Task: estimate the HSE06 result for Ta3Se2 in Aem2, #39.
Answer: theoretical lowest direct bandgap 0.24 eV and theoretical E_g^SOC 0.00 eV

Task: estimate the r2SCAN result for Ag3ZnIn2 in C2/c.
Answer: shear modulus 24.1 GPa, elastic modulus (E) 65.3 GPa, Poisson's ratio 0.36, density 9.00 g/cm^3, bulk modulus 75.8 GPa and universal anisotropy factor A_U 0.75

Task: estimate the r2SCAN result for InZr5S8 in Cm, #8.
Answer: g(E_F) 0.51 per eV per atom

Task: estimate the r2SCAN result for Na6CuCl8 in I4/mmm, #139.
Answer: minimum copper–chlorine bond distance d_min 2.30 angstrom and minimum sodium–chlorine bond distance d_min 2.76 angstrom

Q: What does r²SCAN+rVV10 give for platinous bromide in R-3m, #166?
A: The ∂E_g/∂p is -152 meV/GPa, the theoretical volumetric deformation potential of the energy gap is 2.46 eV, the theoretical volume deformation potential of the minimum direct band gap is 2.46 eV and the bulk modulus is 16.2 GPa.

Task: estimate the r2SCAN result for Sr4RhCu3 in Pmm2, #25.
Answer: mean Bader charge on strontium atoms 1.23 e, mean Bader charge on rhodium atoms -1.63 e and mean Bader charge on copper atoms -1.10 e

Q: What does r²SCAN+rVV10 shifted to the HSE06 gap give for BaZnS2 in Pnma, #62?
A: The photon energy hν at the 1 per micron onset of direct absorption is 3.60 eV, the theoretical offset of the absorption onset above the band gap is 0.36 eV, the photon energy hν at the 10 per micron onset of direct absorption is 4.30 eV, the direct-transition absorption coefficient α(589 nm) is 0.00 per μm and the limiting efficiency of a 0.5-micrometre-thick solar cell based on the direct absorption spectrum is 1.1 %.

Task: estimate the r²SCAN+rVV10 result for KCuPaSe4 in P2_1/m, #11.
Answer: Drude plasma energy ħΩ_p 2.47 eV, v_F,rms 7.10 ×10⁵ m/s, ρ_0λ product 57.7 ×10⁻¹⁶ Ω m², smallest intraband plasma frequency 0.06 eV, largest principal value of ω_p 4.27 eV and product of resistivity and electron mean free path along the most favourable axis 19.2 ×10⁻¹⁶ Ω m²

Q: What does r²SCAN+U give for Ca2CrRuO6 in P21/c?
A: The electron m* (∥ b) is 1.4 m_0, the electron effective mass perpendicular to the bc plane is 1.5 m_0 and the electron effective mass along the c axis is 1.6 m_0.

Task: estimate the r2SCAN result for Ti2Nb6Pt in C2/m, #12.
Answer: number of electrons in occupied 3d states per Ti atom 2.8, barycentre of the filled part of the Ti 3d band referenced to the Fermi energy -1.36 eV, number of electrons in occupied 4d states per Nb atom 4.3, barycentre of the filled part of the Nb 4d band referenced to the Fermi energy -1.77 eV, number of electrons in occupied 5d states per Pt atom 8.7 and barycentre of the filled part of the Pt 5d band referenced to the Fermi energy -4.30 eV

Task: estimate the r²SCAN+rVV10 result for Ba2Mn2Bi2O in P63/mmc.
Answer: bulk elastic modulus 45 GPa

Task: estimate the r2SCAN result for Y3Co8Ga in R3m, #160.
Answer: volume 15 Å³ per atom